{"compound": "Co4CdIn3", "space_group": "P4/mmm", "method": "PBEsol", "density of states within about 0.2 eV of the Fermi level [states/eV per atom]": 0.630, "shear modulus (Hill average) [GPa]": 66.87, "Young's modulus (Hill average) [GPa]": 175.0, "elastic constant C11 [GPa]": 201.8, "elastic constant C12 [GPa]": 131.3, "elastic constant C13 [GPa]": 124.2}
{"compound": "LiCaLuF6", "space_group": "P3", "system": "+1.6% uniaxial strain along [1-100]", "method": "PBEsol", "remark": "doubtful", "hole mass (harmonic mean over directions) [m_e]": 8.851}
{"compound": "TiW2CrN4", "space_group": "P3m1", "system": "ordered, space group P3m1, 14% unlike pairs", "method": "r2SCAN", "formation energy [eV per atom]": -0.71}
{"compound": "NiAs-type PtSn", "space_group": "P63/mmc", "method": "LDA", "density of states within about 0.2 eV of the Fermi level [states/eV per atom]": 0.355, "mean Fermi velocity [10⁵ m/s]": 9.955, "shear modulus (Hill average) [GPa]": 48.09, "Young's modulus (Hill average) [GPa]": 131.2, "elastic constant C11 [GPa]": 199.8, "elastic constant C12 [GPa]": 154.6}
{"compound": "CoRhNi4Zn2C2", "space_group": "I4/mmm", "method": "PBEsol", "density of states within about 0.2 eV of the Fermi level [states/eV per atom]": 0.714, "shear modulus (Hill average) [GPa]": 88.18, "Young's modulus (Hill average) [GPa]": 234.5, "elastic constant C11 [GPa]": 325.1, "elastic constant C12 [GPa]": 211.3, "elastic constant C13 [GPa]": 132.1}
{"compound": "SnSiS2Se2", "system": "two-dimensional crystal", "method": "PBEsol", "remark": "without LO-TO splitting", "highest zone-center phonon frequency [cm⁻¹]": 448}
{"compound": "ScTi3P2", "space_group": "I4mm", "method": "PET-OMat-S (machine-learned potential)", "volume [Å³ per atom]": 15.7}
{"compound": "CoIn4Ni8", "space_group": "C2/m", "method": "PBEsol+DMFT", "largest lasting moment of a d shell in the paramagnet [μB]": 1.274, "largest instantaneous moment of a d shell [μB]": 1.704, "mass enhancement of the quasiparticles": 2.459}
{"compound": "Fe5Cd", "space_group": "Cmmm", "system": "fixed Fe5Zn cell", "method": "r2SCAN", "density of states within about 0.2 eV of the Fermi level [states/eV per atom]": 0.465, "spin polarisation near the Fermi level [%]": -33.06, "largest spin moment on one atom [μB]": 2.698}
{"compound": "FeCoNi5", "space_group": "Imm2", "method": "SevenNet-0 (machine-learned potential)", "volume [Å³ per atom]": 10.9}
{"compound": "ordered Mo0.75W0.25Te2", "space_group": "Imm2", "system": "-1.6% uniaxial deformation along [100]", "method": "r2SCAN+rVV10", "longest distance from W to its first shell of neighbours [Å]": 2.728, "mean transverse strain [%]": 0.334}
{"compound": "PtPd2NiGe4", "space_group": "Pm", "system": "+3% uniaxial deformation along [001]", "method": "PBEsol", "volume [Å³ per atom]": 15.4}
{"compound": "SrCd2Sn2", "space_group": "P21/m", "method": "PBEsol", "elastic Debye temperature [K]": 187.3}
{"compound": "PtCo3Al4", "space_group": "Im-3m", "method": "WC", "net magnetic moment [μB per atom]": 0.17}
{"compound": "Ta3Ir3Ge2Si", "space_group": "P-62m", "method": "r2SCAN", "density [g/cm³]": 15.63, "mean distance to the nearest neighbour [Å]": 2.531, "lattice constant a [Å]": 6.460, "lattice constant c [Å]": 3.800, "mean distance from the Ta site to its 11 nearest neighbours [Å]": 2.848}
{"compound": "W3MoS7Se", "system": "two-dimensional crystal", "method": "r2SCAN", "remark": "doubtful", "ionization potential [eV]": 5.76}
{"compound": "BaLa2SnO6", "space_group": "R-3", "method": "LDA", "lowest optical phonon at the zone centre (negative if imaginary) [cm⁻¹]": 79.78}
{"compound": "NbZr3Se6Te2", "space_group": "P3m1", "method": "r2SCAN+D3(BJ)", "density [g/cm³]": 5.851, "mean distance to the nearest neighbour [Å]": 2.712, "lattice constant a [Å]": 3.688, "lattice constant c [Å]": 26.40, "mean distance from the Zr site to its 6 nearest neighbours [Å]": 2.758}
{"compound": "LuInO3", "space_group": "R3c", "method": "MACE-MPA-0 (machine-learned potential)", "elastic constant C44 [GPa]": 69.36, "Poisson's ratio (Hill average)": 0.313, "longitudinal speed of sound in a polycrystal [km/s]": 5.499, "transverse speed of sound in a polycrystal [km/s]": 2.869, "elastic Debye temperature [K]": 401.8}
{"compound": "InAl3As3P", "space_group": "Amm2", "method": "PBEsol", "median energy of the optical transitions [eV]": 4.122}
{"compound": "Cr2N", "space_group": "Pbcn", "method": "r2SCAN", "density of states within about 0.4 eV of the Fermi level [states/eV per atom]": 1.079, "shear modulus (Hill average) [GPa]": 129.3, "Young's modulus (Hill average) [GPa]": 339.2, "Poisson's ratio (Hill average)": 0.312, "longitudinal speed of sound in a polycrystal [km/s]": 8.268, "transverse speed of sound in a polycrystal [km/s]": 4.320, "measured": "Cr2N (hexagonal, P-31m): Young's modulus 313.8 GPa"}
{"compound": "NiAlF6", "space_group": "R-3", "method": "PBEsol", "density of states within about 0.2 eV of the Fermi level [states/eV per atom]": 0.627, "spin polarisation near the Fermi level [%]": 99.79, "largest spin moment on one atom [μB]": 0.787}
{"compound": "MgZnNa4Si2Se8", "space_group": "Amm2", "system": "under 2 GPa", "method": "MACE-MPA-0 (machine-learned potential)", "volume [Å³ per atom]": 26.2}
{"compound": "C12H4F4Cl2Se2", "space_group": "P-1", "system": "-1.5% uniaxial deformation along [010]", "method": "r2SCAN+D3(BJ)", "remark": "doubtful", "mean electron effective mass [electron masses]": 4.37}
{"compound": "CH3F2NOS", "space_group": "P-1", "system": "+2% biaxial strain in the (100) plane", "method": "rVV10", "calculated smallest direct gap [eV]": 4.478}
{"compound": "Sr4N2FBr", "space_group": "R-3m", "method": "PET-MAD-S 1.6 (machine-learned potential)", "shear modulus (Hill average) [GPa]": 29.66, "Young's modulus (Hill average) [GPa]": 74.34, "elastic constant C11 [GPa]": 106.0, "elastic constant C12 [GPa]": 29.44, "elastic constant C13 [GPa]": 28.02, "elastic constant C33 [GPa]": 74.78}
{"compound": "Ru3CoAgAl4", "space_group": "Fmm2", "system": "+2.4% biaxial strain parallel to (001)", "method": "r2SCAN", "net magnetic moment [μB per atom]": 0.31}
{"compound": "AlAsSiS", "space_group": "P3m1", "method": "RPA@r2SCAN", "formation energy [eV per atom]": -0.65}
{"compound": "Ti5TeS3", "space_group": "Cm", "method": "PBEsol", "formation energy [eV per atom]": -1.22}
{"compound": "Pt3Ni5", "space_group": "R3m", "system": "ISPIN = 1", "method": "r2SCAN", "density of states within about 0.4 eV of the Fermi level [states/eV per atom]": 1.945, "energy relative to the ferromagnetic start [meV per Ni atom]": 158.8}
{"compound": "Hf5C3P2", "space_group": "R-3m", "method": "HSE06", "calculated band gap [eV]": 0.00}
{"compound": "Rb3SF", "space_group": "Pm-3m", "method": "r2SCAN", "volume [Å³ per atom]": 29.9}